crystal & symmetry & case & functional & remark & result \\
\hline
an O vacancy holding one H in amorphous In-W oxide (In:W = 5:1) & - & mean over sites & HSE06 & a learned potential made the glass; not checked against measurements; the RPA puts such levels lower in energy; single trapped electrons weren't searched, and may be lower in hybrids; some of its traps are shallow in r2SCAN, and may ionise in a larger cell & E_c − ε(+1/−1) -0.40 eV; E_CBM − ε(+1/-1), with any energy-lowering hop made in each charge state -0.54 eV \\
a 4-atom Ag cluster on α-cristobalite SiO2(101) with 2.4 OSiMe3 and 2.4 OH per nm² & - & lowest flat-lying form & r2SCAN+rVV10 & may include a change of the surface itself; an atom lies within the surface; the flat form isn't level & shortest Ag-Ag distance in the cluster 2.61 angstrom; shortest distance to a surface H atom 2.31 angstrom; Bader net charge on the supported cluster (positive = electron-deficient) 0.16 e; Hirshfeld net spin population N↑ − N↓ of the cluster 0.0 Bohr magnetons; adhesion energy from a single-point free-cluster reference at the supported geometry (positive if bound) 1.82 eV \\
hydrogen transfer to the surface (Si3H8* → SiH3SiH2SiH2* + H*) on Si-terminated C54-TiSi2(111) with an initial Br adatom density of 8.8 nm⁻² & - & 1.36 nm² cell & rev-vdW-DF2 & this method missed its lab check on clean surfaces' barriers; the layer has a lower arrangement that the search missed; the surface itself rearranges; counts from the reactant's rearranged layer; the top may be too high, as its layer is in a higher form than the reactant's; the search may have missed a lower arrangement of the layer; may include a further rebuilding of the surface; the layer is metastable; it binds differently on the clean surface & coverage-induced shift of the transition-state energy from its clean-surface value, both relative to the gas phase 2.47 eV \\
O-site vacancy in an amorphous InGaZnO4 model cooled at 270 K/ps & - & 168-atom sample no. 8 & r2SCAN + transition-state theory & a learned potential made the glass; not checked against measurements; corrected for the glass's own relaxation & log₁₀ D_q (cm² s⁻¹), q = +2, at 100 °C -16.7; log₁₀ D_q (cm² s⁻¹), q = +2, at 200 °C -13.4; log₁₀ D_q (cm² s⁻¹), q = +2, at 300 °C -11.4; log₁₀ D_q (cm² s⁻¹), q = +2, at 400 °C -10.0 \\
a free-standing (111) film of 6 cation layers cut from polar orthorhombic (Pca21) Hf0.5Zr0.5O2 & - & polar axis c, Hf and Zr in alternate planes, with 1 × (OH⁻ added on the positive face and H⁺ added on the negative face), doped with 1 Ge for Hf per 45 Å² cell, dopants in the outermost cation layer at the polarization's positive face & r2SCAN+rVV10 & this method missed its lab check & Ge segregation energy relative to the film centre, negative when favourable -0.747 eV per Ge \\
hydroxylated alpha-phase Al2O3 (0001) with 15.3 × 10¹⁴ bridging OH groups per cm² & - & Al atom (in AlBr; bonded to Br, and to 3 O of the surface) of the adsorbed product of the step O-H* + O-AlBr2* → (O)2AlBr* + HBr (earlier: AlBr3 monomer binds at O-H and loses Br as HBr), coverage 0.73 per nm² & PBEsol ΔSCF on r2SCAN+rVV10 geometries & its lab check passed, but had no case like this; its calibration, in a metal, may not carry over; the product may have lower forms & Al 2p3/2 core ionization energy (relative to the vacuum level of the surface with no adsorbate, calibrated using one experimental peak) 77.71 eV \\
ZrO2 with the monoclinic P21/c structure and dual cation substitution by Ca (6.25%) and Mo (6.25%) & - & stress-free, one quasi-random Zr28Ca2Mo2O64 cell & LDA & not checked against measurements & ΔE relative to the polar Pca2_1 phase -27.7 meV per formula unit \\
calcium monosilicide & Cmcm, orthorhombic & interstitial carbon paired with a missing calcium atom, in a hole beside the vacant site & RPBE & not checked against measurements & formation energy relative to that of another arrangement of the same pair -0.46 eV; E_f − E_f,min for C sites, Ca-rich limit bounded by zero native defect formation energy 3.10 eV; E_f − E_f,min for C sites, Si-rich limit bounded by zero native defect formation energy 0.15 eV; ΔE_f relative to the most stable C site (midpoint chemical potentials) 1.26 eV \\